Calculated properties

O-doped wurtzite AlN with O on 6.25% of anion sites and charge-compensating vacancies on 2.08% of cation sites, no applied stress or strain, Al47N45O3 cell, mono-domain by r2SCAN+rVV10 => clamped-ion piezoelectric constant e33 -0.42 C/m², internal-strain part of the piezoelectric constant e33 1.89 C/m², clamped-ion elastic constant C33 460 GPa
polar orthorhombic (Pca21) HfO2, (101) film at +1% biaxial strain, single domain, axis 1 the long one and 3 along the polarization as counted from fluorite by r2SCAN+rVV10 => clamped-ion piezoelectric constant e33 0.62 C/m², internal-strain part of the piezoelectric constant e33 -1.97 C/m², clamped-ion elastic constant C33 448 GPa
Hf/C co-substituted wurtzite Al0.67Sc0.33N (2.08% of cation sites Hf, 2.08% of anion sites C), zero stress, single Al31Sc16HfCN47 SQS, monodomain state by r2SCAN+rVV10 => clamped-ion piezoelectric constant e33 -0.48 C/m², internal-strain part of the piezoelectric constant e33 3.23 C/m², clamped-ion elastic constant C33 359 GPa
wurtzite AlN alloyed with Sc at 20.8% of the cation sites, zero stress, single Al38Sc10N48 SQS, monodomain state by r2SCAN+rVV10 => clamped-ion piezoelectric constant e33 -0.50 C/m², internal-strain part of the piezoelectric constant e33 2.56 C/m², clamped-ion elastic constant C33 402 GPa
wurtzite GaN with Zn on 12.5% of the cation sites and compensating vacancies on 4.17% of the N sites, stress-free, one quasi-random Ga42Zn6N46 cell, single domain by r2SCAN+rVV10 => clamped-ion piezoelectric constant e33 -0.78 C/m², internal-strain part of the piezoelectric constant e33 1.58 C/m², clamped-ion elastic constant C33 425 GPa
wurtzite AlN with Y on 8.33% of the cation sites, (0001) film at -3% biaxial strain, one quasi-random Al44Y4N48 cell, single domain by r2SCAN+rVV10 => clamped-ion piezoelectric constant e33 -0.62 C/m², internal-strain part of the piezoelectric constant e33 1.76 C/m², clamped-ion elastic constant C33 493 GPa
polar orthorhombic (Pca21) ZrO2 with Ge on 6.25% of the cation sites and uncompensated vacancies on 3.12% of the O sites, stress-free, one quasi-random Zr30Ge2O62 cell, single domain, axis 1 the long one and 3 along the polarization as counted from fluorite by r2SCAN+rVV10 (remark: functionals disagree widely) => clamped-ion piezoelectric constant e33 0.64 C/m², internal-strain part of the piezoelectric constant e33 -2.57 C/m²
wurtzite-structure GaN containing 8.33 at.% zinc and 8.33 at.% silicon relative to total cations, (0001) film, 0% epitaxial strain, one Ga40Zn4Si4N48 SQS supercell, single-domain state by r2SCAN+rVV10 => clamped-ion piezoelectric constant e33 -0.85 C/m², internal-strain part of the piezoelectric constant e33 1.60 C/m², clamped-ion elastic constant C33 472 GPa
polar o-ZrO2 with 12.5% of the cations replaced by Sn, zero external stress, one Zr28Sn4O64 SQS supercell, one domain, index 1 for the long axis and 3 for the polar axis, pointing along P relative to fluorite by r2SCAN+rVV10 => clamped-ion piezoelectric constant e33 0.61 C/m², internal-strain part of the piezoelectric constant e33 -3.22 C/m², clamped-ion elastic constant C33 424 GPa
wurtzite AlN with 12.5% Mg on the cation sublattice compensated by V_N on 4.17% of N sites, zero stress, single Al42Mg6N46 SQS, monodomain state by r2SCAN+rVV10 => clamped-ion piezoelectric constant e33 -0.32 C/m², internal-strain part of the piezoelectric constant e33 2.04 C/m², clamped-ion elastic constant C33 417 GPa
polar o-HfO2 with 6.25% of the cations replaced by C, zero external stress, one Hf30C2O64 SQS supercell, one domain, index 1 for the long axis and 3 for the polar axis, pointing along P relative to fluorite by r2SCAN+rVV10 => clamped-ion piezoelectric constant e33 0.55 C/m², internal-strain part of the piezoelectric constant e33 -1.28 C/m², clamped-ion elastic constant C33 470 GPa
wurtzite AlN with Mg on 16.7% of the cation sites and Ti on 16.7% of the cation sites, (0001) film at -2% biaxial strain, one quasi-random Al32Mg8Ti8N48 cell, single domain by r2SCAN+rVV10 => clamped-ion piezoelectric constant e33 -0.67 C/m², internal-strain part of the piezoelectric constant e33 2.01 C/m², clamped-ion elastic constant C33 437 GPa
wurtzite GaN alloyed with Dy at 33.3% of the cation sites, zero stress, single Ga32Dy16N48 SQS, monodomain state by r2SCAN+rVV10 => clamped-ion piezoelectric constant e33 -0.84 C/m², internal-strain part of the piezoelectric constant e33 2.55 C/m², clamped-ion elastic constant C33 340 GPa
wurtzite-structure GaN containing 16.7 at.% calcium and 16.7 at.% silicon relative to total cations, zero stress, single Ga32Ca8Si8N48 SQS, monodomain state by r2SCAN+rVV10 (remark: functionals disagree widely) => clamped-ion piezoelectric constant e33 -0.74 C/m², internal-strain part of the piezoelectric constant e33 1.48 C/m²
polar o-ZrO2 with 6.25% of the cations replaced by Ti, (111) thin film under -1% epitaxial strain, equal biaxial, one Zr30Ti2O64 SQS supercell, single-domain, Cartesian 1 along the longest lattice vector of the polar cell, 3 along +P with fluorite as the zero of polarization by r2SCAN+rVV10 => clamped-ion piezoelectric constant e33 0.67 C/m², internal-strain part of the piezoelectric constant e33 -2.74 C/m², clamped-ion elastic constant C33 433 GPa
wurtzite-structure GaN containing 33.3 at.% zinc and 16.7 at.% niobium relative to total cations, zero stress, single Ga24Zn16Nb8N48 SQS, monodomain state by r2SCAN+rVV10 => clamped-ion piezoelectric constant e33 -0.95 C/m², internal-strain part of the piezoelectric constant e33 2.41 C/m², clamped-ion elastic constant C33 402 GPa